First-principles data

When the etch step (*Ge)2(*GeH)GeH + HF(g) → (*Ge)2GeHF + *GeH2 (HF breaking the Ge-Ge dimer bond) on H-Ge(100) surface (2×1, 1 H on each dimer atom) (in-plane cell area of 1.28 nm²) is calculated with RPBE//r2SCAN+rVV10 (remark: r2SCAN+rVV10 missed its lab check on barriers), the energy barrier from the adsorbed reactants to the transition state is 1.31 eV, the E_TS (relative to separated reactants) is 1.33 eV and the reverse activation barrier is 1.31 eV.